{"formula": "LaFeO4", "sg": "I41/amd", "xc": "r2SCAN+U", "mean Bader basin volume (La) [Å³]": 17.7, "mean Bader basin volume (Fe) [Å³]": 8.5, "mean Bader basin volume (O) [Å³]": 16.0}
{"formula": "TiVO4", "sg": "Cm", "xc": "r2SCAN+U shifted to the HSE06 gap", "refractive index at long wavelengths": 2.30, "electronic permittivity": 5.29, "refractive index at 589 nm": 2.42, "birefringence at long wavelengths": 0.243, "birefringence at 589 nm": 0.287, "onset of direct absorption at 1 per μm [eV]": 2.81}
{"formula": "KNaSO4", "sg": "P-3m1", "xc": "r²SCAN", "electron density of states mass [m_e]": 0.54, "effective density of conduction states at 300 K [per cm³]": 9.9e+18, "distance to the next conduction band [eV]": 2.17, "hole mass [m_e]": 6.4, "hole density of states mass [m_e]": 19, "effective density of valence states at 300 K [per cm³]": 2.2e+21}
{"formula": "Rb2PdMoS4", "sg": "Fddd", "xc": "r2SCAN+rVV10", "nearest neighbours (Mo–S) [Å]": 2.24, "nearest neighbours (Pd–S) [Å]": 2.40, "nearest neighbours (Rb–S) [Å]": 3.34}
{"formula": "Rb3Pt2O6", "sg": "R-3", "xc": "r²SCAN", "magnetisation [T]": 0.058, "spin polarisation at Fermi level [%]": -83}
{"formula": "ZnC6H2O4N2·2H2O", "sg": "P-1", "xc": "r2SCAN+rVV10", "calculated band gap [eV]": 2.28}
{"formula": "Zr3Te", "sg": "I-4", "xc": "r²SCAN", "elastic constant (C16) [GPa]": -3.1}
{"formula": "ScPuF6", "sg": "Fm-3m", "xc": "HSE", "calculated band gap [eV]": 4.00}
{"formula": "Ni4Al11", "sg": "P-1", "xc": "r²SCAN", "volume [Å³ per atom]": 13.8}
{"formula": "Ba2Mg2Al15", "sg": "R-3m", "xc": "r²SCAN", "wavelength (dip in reflectance) [nm]": 560, "reflectance (dip in reflectance) [%]": 76}
{"formula": "SrCoNiGe2", "sg": "I-4m2", "xc": "r²SCAN", "log moment slope with log volume": 0.74, "hydrostatic bulk modulus [GPa]": 67.5}
{"formula": "ordered Ta0.5Nb0.5Al", "sg": "P4/mmm", "xc": "r²SCAN", "states at the Fermi level per eV per atom of its element (Ta 5d)": 0.64, "states at the Fermi level per eV per atom of its element (Nb 4d)": 0.61, "states at the Fermi level per eV per atom of its element (Al 3p)": 0.11}